Br2CsGaS (Pca2_1), temperature: 300 by Boltzmann equation in PET-MAD, on a structure that the potential relaxed and DFT didn't => share of the lattice thermal conductivity that is tunnelling between modes at 300 K by the Boltzmann equation in a learned potential 29 %, share of the heat-carrying phonons' scattering that is by four-phonon collisions at 300 K by the Boltzmann equation in a learned potential 16 %, free path beyond which half of the heat is carried at 300 K by the Boltzmann equation in a learned potential 1.9 nm
CeO4Th (I4_1/amd), temperature: 300 by DFT-PBEsol => lattice thermal conductivity in its best direction at 300 K by the Boltzmann equation in PBEsol 10.15 W/(m K), lattice thermal conductivity in its worst direction at 300 K by the Boltzmann equation in PBEsol 9.97 W/(m K), ratio of the best direction's lattice thermal conductivity to the worst's at 300 K by the Boltzmann equation in PBEsol 1.02, mean lattice thermal conductivity with one isotope of each element at 300 K by the Boltzmann equation in PBEsol 10.04 W/(m K), mean width of the phonons, as a share of their frequency, at 300 K by the Boltzmann equation in PBEsol 2.1 %, share of the lattice thermal conductivity that is tunnelling between modes at 300 K by the Boltzmann equation in PBEsol 7 %